## monoclinic Ba3Sb2S7 (C2/c, monoclinic)
r²SCAN+rVV10 results
minimum S–S interatomic distance: 2.08 Å
dNN(Sb–S): 2.39 Å
dNN(Ba–S): 3.15 Å

## monoclinic Sr2CmRuO6 (P2_1/c, monoclinic)
r²SCAN shifted to the HSE06 gap results
theoretical absorption onset energy minus bandgap: 0.09 eV
direct absorption edge (α = 10 μm⁻¹): 1.85 eV
coefficient of direct absorption for 589 nm light: 19 per μm
ideal PCE at 0.5 μm absorber thickness (direct transitions only): 27.6 %

## monoclinic lithium chromium pyrophosphate (LiCrP2O7) (C2, monoclinic)
r²SCAN+U results
CBM effective mass: 2.50 m0

## trigonal SrPtSbO6 (P312, trigonal)
r2SCAN results
log-log slope of magnetic moment versus volume: 0.03
K: 92.9 GPa

## tetragonal ScTi3Rh4 (P4/mmm, tetragonal)
r2SCAN results
occupation n_3d per Sc atom: 1.8
Sc 3d-band center vs. EF (occupied states): -2.94 eV
occupation n_3d per Ti atom: 2.7
Ti 3d-band center vs. EF (occupied states): -2.80 eV
occupation n_4d per Rh atom: 8.3
Rh 4d-band center vs. EF (occupied states): -3.48 eV

## orthorhombic V5WCr6 (Cmmm, orthorhombic)
r2SCAN results
dNN(V–Cr): 2.54 Å
dNN(W–Cr): 2.57 Å

## hexagonal CaAu4Zn6 (P-6m2, hexagonal)
r2SCAN results
volume-normalized absorption cross section of a small nanosphere in water (400–700 nm): 13 μm²/μm³
volume-normalized absorption cross section of a small nanosphere in water (700–1350 nm): 2.0 μm²/μm³

## tetragonal YSc4Ag5 (P4/mmm, tetragonal)
r2SCAN results
modulus of rigidity (G): 33.6 GPa
Young's modulus of elasticity: 89.1 GPa
Poisson's ratio σ: 0.33
density: 6.49 g cm⁻³
K: 85.1 GPa
universal anisotropic index: 0.46

## rhombohedral Ba2Mo15Se19 (R-3c, rhombohedral)
r2SCAN results
EFG Vzz (Ba): 1.51 ×10²¹ V/m²
η of the EFG at Ba: 0.00
modulus of the barium nuclear quadrupole coupling e²Qq/h: 8.64 MHz
highest zero-field quadrupole resonance frequency of the Ba nuclei: 4.32 MHz

## Na2Al2SeS3 (C2)
HSE06 results
theoretical Eg^dir: 4.44 eV
theoretical Eg (with SOC): 4.40 eV

## cubic PdCr2Te4 (Fd-3m, cubic)
HSE06 results
theoretical band gap: 0.0 eV

## CrTiN2 (R-3m)
r2SCAN results
electronic density of states at the Fermi level N(EF): 0.25 per eV per atom

## rhombohedral Ta2MnFe3 (R-3m, rhombohedral)
r2SCAN results
log-log slope of magnetic moment versus volume: 1.92
K: 188 GPa

## monoclinic Gd2HfO5 (C2/c, monoclinic)
r2SCAN results
modulus of the hafnium nuclear quadrupole coupling e²Qq/h: 1524 MHz
highest zero-field quadrupole resonance frequency of the Hf nuclei: 310 MHz

## Ba2YGeTe5 (Cmc21)
r²SCAN+rVV10 results
electronic density of states at the Fermi level N(EF): 0.065 per eV per atom

## rhombohedral In4Bi3 (R-3, rhombohedral)
r²SCAN+rVV10 results
plasma energy: 4.35 eV
root mean square (RMS) electron velocity on the Fermi surface: 7.09 ×10⁵ m/s
electrical resistivity times electron MFP: 19.7 ×10⁻¹⁶ Ω m²
ωp,min: 3.46 eV
ħω_p (max): 4.73 eV
electrical resistivity times electron mean free path (ρ·λ) for transport along the best axis: 17.2 ×10⁻¹⁶ Ω m²

## tetragonal YRhAu2 (P4/mmm, tetragonal)
r2SCAN results
K0: 142 GPa

## cubic HfRhCuSn (F-43m, cubic)
r2SCAN results
theoretical Eg (with SOC): 0.00 eV

## orthorhombic CaAu2SnS4 (I222, orthorhombic)
r²SCAN+rVV10 results
EFG Vzz (Ca): -2.96 ×10²¹ V/m²
η of the EFG at Ca: 0.10
modulus of the calcium nuclear quadrupole coupling e²Qq/h: 2.92 MHz
highest zero-field quadrupole resonance frequency of the Ca nuclei: 0.624 MHz
EFG Vzz (Sn): -4.51 ×10²¹ V/m²
η of the EFG at Sn: 0.57

## tetragonal Sc2ZrRh5Si2 (P4/mbm, tetragonal)
r2SCAN results
unscreened Drude ħω_p: 4.10 eV
minimum Drude plasma frequency over polarization directions: 1.49 eV
position of the lowest plasmon resonance: 18.23 eV
fraction of incident sunlight absorbed by an opaque specimen: 45 %
luminous transmittance T_lum for a 10 nm thin film: 27 %
spectral width of the hyperbolic regime: 0.00 eV

## triclinic C18H12F3NO3 (P-1, triclinic)
r²SCAN+SOC results
valence-band spin splitting: 0.00 meV
α (VB spin splitting): 0.00 eV Å
conduction-band spin splitting: 0.00 meV
linear spin-splitting coefficient of the conduction band: 0.00 eV Å

## tetragonal In11Te16 (P-4m2, tetragonal)
r²SCAN+rVV10 results
ΔEf: -0.4 eV atom⁻¹

## orthorhombic Pt5Zn2Ge (Pbam, orthorhombic)
r2SCAN results
density of states at the Fermi level with spin-orbit coupling: 0.17 per eV per atom

## orthorhombic LiCu6Al6 (Immm, orthorhombic)
r2SCAN results
(ρλ)_max (worst transport axis): 14.5 ×10⁻¹⁶ Ω m²

## monoclinic RaIrCl6 (C2/c, monoclinic)
r²SCAN+rVV10 results
energy above the ground-state hull: 0.0 meV/atom
cohesive energy: 3.70 eV atom⁻¹
density: 4.74 g cm⁻³
DFT+SOC formation energy: -1.570 eV atom⁻¹

## tetragonal CaNiAs2 (I4/mmm, tetragonal)
r2SCAN results
mean atomic volume: 19 A^3/atom

## cubic La5Ir3Ga2 (I2_13, cubic)
r2SCAN results
dNN(Ir–Ga): 2.69 Å
dNN(La–Ir): 2.85 Å

## triclinic K2CoCr4O14·2H2O (P-1, triclinic)
r²SCAN+U results
elastic tensor component C11: 34.4 GPa
elastic tensor component C12: 27.8 GPa
elastic tensor component C13: 17.1 GPa
elastic tensor component C22: 50.8 GPa
elastic tensor component C23: 21.2 GPa
elastic tensor component C33: 38.9 GPa

## monoclinic PbAuCl3 (P2_1/c, monoclinic)
r²SCAN+rVV10 results
average Bader volume per Pb atom: 22.9 Å³
average Bader volume per Au atom: 23.7 Å³
average Bader volume per Cl atom: 26.7 Å³

## monoclinic BaAg2TiF8 (P2/m, monoclinic)
r2SCAN results
mean atomic volume: 16 A^3/atom

## Zr2Ti4C3Sb3 (C2/c)
r2SCAN results
average Bader volume per Zr atom: 13.4 Å³
average Bader volume per Ti atom: 9.9 Å³
average Bader volume per C atom: 14.7 Å³
average Bader volume per Sb atom: 27.0 Å³

## cubic Ta3Rh (Pm-3n, cubic)
r2SCAN results
remark: metallic, and in good metals electrons carry most of the heat
carrier thermal conductivity at 300 K according to the Wiedemann–Franz law: 34 W/m-K
Pugh's ductility index (B/G): 2.01
longitudinal acoustic velocity: 5.00 km s⁻¹
transverse sound velocity: 2.74 km s⁻¹
average acoustic velocity: 3.05 km s⁻¹
Debye temperature θD: 353 K
amorphous limit of the lattice thermal conductivity: 0.88 W/m-K